{"compound": "MgZn2O3", "space_group": "P2/m", "method": "r²SCAN+rVV10", "remark": "doubtful: it includes the strain energy of another functional's geometry", "formation energy per atom [eV per atom]": -2.05}
{"compound": "WNbO₄", "space_group": "Cmmm", "method": "DFT-PBE", "formation energy per atom [eV per atom]": -2.16}
{"compound": "InGaBi₂S₆", "space_group": "P-6m2", "method": "MACE-MPA-0 (machine-learned potential)", "formation energy per atom [eV per atom]": -0.39}
{"compound": "GeSn₄C", "space_group": "Cm", "method": "PET-MAD-S 1.6 (machine-learned potential)", "formation energy per atom [eV per atom]": 0.42}
{"compound": "NiK₂S₂O₆", "space_group": "R-3m", "method": "PBE+U", "formation energy per atom [eV per atom]": -1.86}
{"compound": "Y3Ni4Ge4", "space_group": "Immm", "method": "DFT-PBE", "formation energy per atom [eV per atom]": -0.74}
{"compound": "Ni₂Rh₂LaSm", "space_group": "Imm2", "method": "PET-OMat-S (machine-learned potential)", "formation energy per atom [eV per atom]": -0.54}
{"compound": "ZrSrO₃", "space_group": "Cmcm", "method": "MACE-MPA-0 (machine-learned potential)", "formation energy per atom [eV per atom]": -3.40, "experimental value": "ZrSrO3 (Pnma): formation enthalpy = -3.6634 eV/atom (298 K)"}
{"compound": "Cr₄FeNiS₈", "space_group": "F-43m", "method": "DFT-PBE", "remark": "not the ground state; doubtful: it includes the strain energy of another functional's geometry", "formation energy per atom [eV per atom]": -0.59}
{"compound": "NbHfO₄", "space_group": "P2₁/c", "method": "DFT-PBE", "formation energy per atom [eV per atom]": -2.98}
{"compound": "EuSmB12", "space_group": "Fm-3m", "method": "PBE+U", "formation energy per atom [eV per atom]": -0.47}
{"compound": "Ga₂TiSc", "space_group": "Pmm2", "method": "PET-OMAD-S (machine-learned potential)", "formation energy per atom [eV per atom]": -0.32}
{"compound": "La3Si2F", "space_group": "P-4m2", "method": "DFT-PBE", "formation energy per atom [eV per atom]": -1.19}
{"compound": "AuGeN", "space_group": "P6₃mc", "method": "DFT-PBE", "formation energy per atom [eV per atom]": 0.36}
{"compound": "SnW2S3Se3", "system": "sheet", "method": "DFT-PBEsol", "formation energy per atom [eV per atom]": -0.31}
{"compound": "Sr2SnRuO6", "space_group": "I4/m", "method": "DFT-PBEsol", "formation energy per atom [eV per atom]": -2.04}